With PBEsol, we obtain for Ni_Mn (next to 4 Al and 8 Mn) in Mn₂FeAl (space group P4mm, no. 99) (substitution level 1/16) (remark: doubtful) a substitutional energy of -0.37 eV.
Calculations on Br_Cl in K₂OsO₂Cl₄ (space group I4/mmm, no. 139) (substitution level 1/16) with HSE06 yield a substitutional energy of 0.33 eV.
Calculations on Ga_Ge in TaGe₂ (tantalum digermanide) (space group P3₂12, no. 153) (substitution level 1/18) with HSE06 yield a substitutional energy of -0.26 eV.
With HSE06, we obtain for Ga_Al in double perovskite strontium aluminum tantalate (space group Fm3̄m, no. 225) (substitution level 1/4) (remark: doubtful: it includes the strain energy of another functional's geometry) a substitutional energy of 3.25 eV.
Calculations on Ag substituting for Pd (site 1 of 7) in Pd14ZnAs (space group Amm2) (1 in 28) with HSE06 (remark: doubtful: it includes the strain energy of another functional's geometry) yield a substitutional energy of -0.29 eV.
Calculations on Bi_Se in Zn₃S₂Se (space group P4̄m2, no. 115) (substitution level 1/8) with r2SCAN+D3(BJ) (remark: doubtful: it includes the strain energy of another functional's geometry) yield a substitutional energy of 3.17 eV.
Calculations on Gd_Ru in Ru (ruthenium) (substitution level 1/36) with r2SCAN yield a substitutional energy of 1.91 eV.
With PBEsol, we obtain for Pt_Fe in Fe₂Co₃Ni₃ (space group P1̄, no. 2) (substitution level 1/8) a substitutional energy of -0.33 eV.